Formula  Case  Theory  Remark  Infrared intensity (per cell, field normal to the surface) [km/mol]
a-InGaZnO₄ (6.9 OH/nm²)  band of the Si-O stretch of O bonded to Ga and Si (one mode per cell) at the reacting site after the step O-H* + Si(OEt)4 → O-Si(OEt)3* + EtOH, A_cell = 1.2 nm²  DFT-PBEsol  not checked against measurements; one small patch, and a learned potential made the glass; the product may have lower forms  140
amorphous SiO2 with 4.1 OH per nm²  band of the Si-O stretch of OH bonded to Si (mixed with the bend of OH bonded to Si; the higher in wavenumber of 2 such; one mode per cell) at the reacting site before the step O-H* + O-Ru(C5H5)* → (O)2Ru* + CpH (earlier: RuCp2 binds at O-H and loses Cp as CpH), 1.5 nm² cell  rev-vdW-DF2  not checked against measurements; one small patch, and a learned potential made the glass  33
clean Mo(110) surface  band of the in-plane vibration of H bonded to three Mo (mixed with the up-and-down vibration of H bonded to three Mo; the lower in wavenumber of 2 such; one mode per cell) at the reacting site before the step Cl* + H* → HCl (earlier: HCl dissociates at a bond to H), A_cell = 1.1 nm²  DFT-PBEsol  not checked against measurements  0.5
(0001) surface of β-Si₃N₄ bearing 6.0 NH₂ and 6.0 NH per square nanometer  band of the skeletal bend at CH bonded to two C and Ru (mixed with the bend of CH bonded to two C and Ru; skeletal bend at Ru bonded to five C and N; the higher in wavenumber of 2 such; 2 modes per cell) at the reacting site after the step N-H* + RuCp2 → N-Ru(C5H5)* + CpH, A_cell = 1.5 nm²  HSE06-D3(BJ)  not checked against measurements; the product may have lower forms  0.6
H-saturated Ge(100)-2×1 (two H per dimer, one on each Ge)  band of the antisymmetric Hf-N stretch of N bonded to two C and Hf (mixed with the rock of CH3 bonded to N; symmetric N-C stretch of CH3 bonded to N; 2 modes per cell) at the reacting site after the step Ge-H* + Hf(NMe2)4 → Ge-Hf(NMe2)3* + HNMe2, A_cell = 1.3 nm²  rev-vdW-DF2  not checked against measurements; the product may have lower forms  1.0
hydroxylated (-111) surface of monoclinic HfO₂ with 2.3 terminal OH/nm² and 2.3 bridging OH/nm²  band of the Hf-O stretch of O bonded to two Hf and Ru (mixed with the skeletal bend at Hf bonded to six O; one mode per cell) at the reacting site after the step O-H* + Ru(EtCp)(dmpd) → O-Ru(EtCp)* + Hdmpd (dmpd = 2,4-dimethylpentadienyl), A_cell = 1.3 nm²  DFT-PBEsol  not checked against measurements; the product may have lower forms; less sure, as it couples to atoms that were held  51
hydroxylated α-Al₂O₃(0001) slab bearing 15.3 bridging OH per square nanometer of surface  band of the antisymmetric Si-C stretch of CH3 bonded to Si (mixed with the Al-O stretch of OH bonded to two Al; 2 modes per cell) at the reacting site before the step O-SiMe3* + Al2Me6 → O-Al2Me5* + SiMe4 (earlier: SiMe3(NMe2) binds at O-H and loses NMe2 as HNMe2), A_cell = 1.4 nm²  DFT-PBEsol  not checked against measurements  31
clean Ru(0001) surface  band of the rock of CH3 bonded to Ru and Si (mixed with the rock of CH3 bonded to Si; the highest in wavenumber of 3 such; one mode per cell) at the reacting site after the step SiHMe3 → SiMe3* + H*, A_cell = 1.0 nm²  DFT-PBEsol  not checked against measurements; the product may have lower forms  35